DFT results

RuYAsO [P4/nmm, #129], wavelength: 633, thickness: 10
functional: PBEsol
chroma in the L*a*b* color space: 10
flat-surface absorptance averaged over the solar spectrum: 58 %
T_vis (10 nm film): 23 %
width of the photon-energy interval showing hyperbolic behaviour: 0.30 eV

NaCl-type ThSb
functional: PBEsol with the coupling to phonons
Sommerfeld coefficient: 4.85 mJ/(mol K²)